DFT results

formula, space group, case, method, remark, lattice thermal conductivity at room temperature with defect scattering from the mass difference only [W/m·K]
4H-silicon carbide, #186, "magnesium-on-carbon substitution (Mg_{C}), 4H phase, quasicubic C site, +2 charge state, spin moment 2 μ_B, Mg displaced from the lattice site, without scattering by free carriers, defect density 1e20 cm⁻³, direction-averaged", r²SCAN + T-matrix and Boltzmann transport, this method missed its lab check on dopants that give free carriers; leaves out scattering by the defect's spin or reorientation; may not be converged in the phonon mesh, 390